Calculated properties

Task: estimate the r²SCAN result for the Cs-Hg-Pb compound CsHgPb in I-4.
Answer: theoretical density 6.51 g/cm^3, formation energy ΔE_cp relative to the most competing phases 89 meV atom⁻¹ and cohesive energy 1.56 eV atom⁻¹

Q: What does r²SCAN+D4 give for (CH4N2)(C2N2S4) in P1?
A: The theoretical density is 1.60 g/cm^3 and the formation energy ΔE_cp relative to the most competing phases is 286 meV atom⁻¹.

Task: estimate the HSE result for Na2FeO3H in Cc.
Answer: calculated smallest valence-to-conduction band separation at the same k-point 4.50 eV

Q: What does GGA-PBEsol give for RbNaHfF6 in P4/nmm?
A: The V/N is 17.9 Å³/atom.

Q: What does GGA-PBE give for LaScS3 in Pnma?
A: The calculated smallest valence-to-conduction band separation at the same k-point is 0.26 eV.

Q: What does r²SCAN give for the europium copper antimonide EuCu2Sb2 in P4/nmm?
A: The incompressibility is 70 GPa.

Q: What does r²SCAN give for the titanium rhenium boride Ti2ReB2 in P4/mbm?
A: The theoretical density is 9.07 g/cm^3, the formation energy ΔE_cp relative to the most competing phases is -64 meV atom⁻¹, the cohesive energy is 6.76 eV atom⁻¹ and the DOS at the Fermi level is 0.21 per eV per atom.

Q: What does HSE give for the Cs-Pd-Pb compound Cs4PdPb4 in C2/c?
A: The calculated smallest valence-to-conduction band separation at the same k-point is 0.95 eV.

Q: What does r²SCAN+U give for the calcium aluminum vanadium oxide Ca2AlVO5 in Cm?
A: The net spin moment is 0.00 Bohr magnetons per atom.

Q: What does HSEsol give for the sodium silver arsenide Na2AgAs in Cmcm?
A: The calculated smallest valence-to-conduction band separation at the same k-point is 1.16 eV, the theoretical density is 4.21 g/cm^3 and the formation energy ΔE_cp relative to the most competing phases is -55 meV atom⁻¹.

Task: estimate the r²SCAN+U result for the strontium iron aluminum oxide Sr2FeAlO5 in P1.
Answer: ΔE_f -2.85 eV atom⁻¹

Task: estimate the r²SCAN result for Mn5O13P2 in P-1.
Answer: theoretical density 3.16 g/cm^3, formation energy ΔE_cp relative to the most competing phases 133 meV atom⁻¹ and cohesive energy 5.06 eV atom⁻¹

Task: estimate the HSE result for bromine chloride in Cmcm.
Answer: calculated electronic band gap 2.90 eV

Task: estimate the GGA-PBE result for the cesium palladium phosphide CsPdP in P4/nmm.
Answer: net spin moment 0.00 Bohr magnetons per atom

Task: estimate the HSE result for disodium disilicate in Ccc2.
Answer: calculated smallest valence-to-conduction band separation at the same k-point 6.33 eV

Q: What does r²SCAN give for the sodium iron sulfide Na8Fe3S8 in C2?
A: The theoretical density is 2.49 g/cm^3 and the cohesive energy is 3.52 eV atom⁻¹.

Task: estimate the r²SCAN result for the calcium zirconium nitride CaZr2N2 in P-3m1.
Answer: ΔE_f -1.32 eV atom⁻¹

Q: What does r²SCAN+rVV10 give for manganese monoxide in I-4m2?
A: The shear modulus of elasticity is 22 GPa and the E-modulus is 63 GPa.
In the lab, MnO (Fm-3m) shows a Young's modulus of 176 GPa (polycrystal, 298 K). In the lab, MnO (cubic, Fm-3m) shows a shear modulus of 66 GPa (293 K, polycrystal average from single-crystal data).

Q: What does r²SCAN give for ScY2B4N in R-3m?
A: The theoretical density is 4.86 g/cm^3, the formation energy ΔE_cp relative to the most competing phases is 54 meV atom⁻¹, the cohesive energy is 6.24 eV atom⁻¹ and the DOS at the Fermi level is 0.20 per eV per atom.

Q: What does r²SCAN give for the lithium technetium oxide Li2TcO3 in C2/m?
A: The net spin moment is 0.00 Bohr magnetons per atom.

Task: estimate the r²SCAN result for the rubidium lutetium selenide RbLuSe2 in P63/mmc.
Answer: net spin moment 0.00 Bohr magnetons per atom

Q: What does r²SCAN give for Pb2Bi2O4Te in I4/mmm?
A: The ΔE_f is -1.08 eV atom⁻¹.

Q: What does HSE give for the potassium silver gold chloride K2AgAuCl6 in P21/c?
A: The calculated electronic band gap is 0.90 eV.

Task: estimate the r²SCAN result for the potassium manganese oxide KMn3O6 in Ama2.
Answer: net spin moment 0.00 Bohr magnetons per atom